Calculated properties

formula  system  functional  remark  result
free-standing (100) slab of antipolar orthorhombic (Pbca) ZrO2 with 6 cation layers  indexed with a = 10.1 Å, b = 5.3 Å, c = 5.1 Å, coverage of 1 H2O per 27 Å² on each surface  r2SCAN+rVV10  not checked against measurements  average bond distance in metal layer 1 counting inward from the surface (mean of top and bottom) 2.114 Å; average bond distance in metal layer 2 counting inward from the surface (mean of top and bottom) 2.149 Å; average bond distance in metal layer 3 counting inward from the surface (mean of top and bottom) 2.151 Å
freestanding anatase (I41/amd) TiO2 (112) slab with 6 cation layers  1 O replaced by NH on each surface per 29 Å² cell  r2SCAN+rVV10  not checked against measurements  average bond distance in metal layer 1 counting inward from the surface (mean of top and bottom) 1.877 Å; average bond distance in metal layer 2 counting inward from the surface (mean of top and bottom) 1.938 Å; average bond distance in metal layer 3 counting inward from the surface (mean of top and bottom) 1.944 Å
isolated slab with 8 metal-atom layers built from bulk P21/c HfO2 in the (011) orientation  each face with 1 extra O in peroxide form per 37 Å² surface cell  r2SCAN+rVV10  not checked against measurements  average bond distance in metal layer 1 counting inward from the surface (mean of top and bottom) 2.067 Å; average bond distance in metal layer 2 counting inward from the surface (mean of top and bottom) 2.118 Å; average bond distance in metal layer 3 counting inward from the surface (mean of top and bottom) 2.126 Å; average bond distance in metal layer 4 counting inward from the surface (mean of top and bottom) 2.127 Å
unsupported 8-cation-layer Hf0.5Zr0.5O2 (112) slab cleaved from the tetragonal P42/nmc phase  orientation given in the axes of a 3.6 × 3.6 × 5.2 Å cell, Hf planes alternating with Zr planes, 1 H2O per surface, in-plane cell area 37 Å²  r2SCAN+rVV10  not checked against measurements; it may have no barrier to the lower form; sensitive to the arrangement of H; only metastable  bond length averaged over cation layer 1 counting inward from the surface with the higher vacuum level E_vac 2.081 Å; bond length averaged over cation layer 2 counting inward from the surface with the higher vacuum level E_vac 2.110 Å; bond length averaged over cation layer 3 counting inward from the surface with the higher vacuum level E_vac 2.175 Å; bond length averaged over cation layer 4 counting inward from the surface with the higher vacuum level E_vac 2.137 Å; bond length averaged over cation layer 5 counting inward from the surface with the higher vacuum level E_vac 2.144 Å; bond length averaged over cation layer 6 counting inward from the surface with the higher vacuum level E_vac 2.171 Å
a free-standing (110) film of 3 cation layers cut from rock salt (Fm-3m) MgO  bare  r2SCAN+rVV10  not checked against measurements  average bond distance in metal layer 1 counting inward from the surface (mean of top and bottom) 2.057 Å; average bond distance in metal layer 2 counting inward from the surface (mean of top and bottom) 2.074 Å
8-cation-layer CeO2(110) slab (fluorite, Fm-3m) in vacuum  2 HF adsorbed on each surface per 42 Å² cell  r2SCAN+rVV10  not checked against measurements; sensitive to the arrangement of H  bond length averaged over cation layer 1 counting inward from the surface with the higher vacuum level E_vac 2.258 Å; bond length averaged over cation layer 2 counting inward from the surface with the higher vacuum level E_vac 2.345 Å; bond length averaged over cation layer 3 counting inward from the surface with the higher vacuum level E_vac 2.352 Å; bond length averaged over cation layer 4 counting inward from the surface with the higher vacuum level E_vac 2.348 Å; bond length averaged over cation layer 5 counting inward from the surface with the higher vacuum level E_vac 2.350 Å; bond length averaged over cation layer 6 counting inward from the surface with the higher vacuum level E_vac 2.350 Å
a free-standing (01-12) film of 8 cation layers cut from α (corundum, R-3c) Al2O3  indexed on a 4.8 × 4.8 × 13.0 Å cell, with 2 H2O taken up on each face per 24 Å² cell  r2SCAN+rVV10  not checked against measurements  average bond distance in metal layer 1 counting inward from the surface (mean of top and bottom) 1.901 Å; average bond distance in metal layer 2 counting inward from the surface (mean of top and bottom) 1.901 Å; average bond distance in metal layer 3 counting inward from the surface (mean of top and bottom) 1.898 Å; average bond distance in metal layer 4 counting inward from the surface (mean of top and bottom) 1.899 Å